Calculated properties

Compound & Space group & System & Theory & Remark & Result \\
\hline
Sc2InAlN4 & C2/m & +0.8% uniaxial strain along [100] & DFT (PBE) & - & first-shell In bond distance (max.) 2.313 Å; mean ε$_{trans}$ -0.148 % \\
intermetallic CuNi$_2$AgAl$_4$ & P4/mmm & - & DFT (LDA) & - & density ρ 6.511 g cm⁻³; mean nearest-neighbor separation 2.522 Å; unit-cell edge length a 4.141 Å; cell length c 5.900 Å; Cu-site bond length averaged over the 8 nearest neighbours 2.501 Å \\
CSi$_7$Sn$_2$ & P1 & biaxial ε$_∥$ = +1.2%, (001) plane & GFN1-xTB (tight binding) & - & energy relative to the unstrained structure 2.669 meV/atom; average in-plane normal stress (+ tensile, − compressive) 1.723 GPa \\
ferroelectric LiTaO3 & R3c & +1.5% biaxial strain in the (0001) plane & PET-MAD-S 1.6+D3(BJ) (machine-learned potential) & without LO-TO splitting & highest phonon wavenumber at q = 0 (without LO–TO splitting) 908 cm-1 \\
SiGeP2O & P21, no. 4 & (010) plane strained biaxially by +1% & SevenNet-l3i5+D3(BJ) (machine-learned potential) & - & atomic volume 16.8 A^3/atom \\
ordered In$_{0.5}$Ga$_{0.5}$S & - & two-dimensional crystal, ε$_{biax}$ = +2% in plane & DFT (LDA) & - & energy relative to the unstrained structure 6.867 meV/atom; mean in-plane 2D stress (positive = tensile) 1.809 N/m \\
VWSe4 & Cmmm & - & MACE-MPA-0 (machine-learned potential) & - & lowest zone-center optical phonon frequency (negative if imaginary) 22.42 cm-1 \\
CuInBr$_4$ (copper indium bromide) & C2/m & - & HSEsol & - & calculated band gap E$_g$ 1.69 eV \\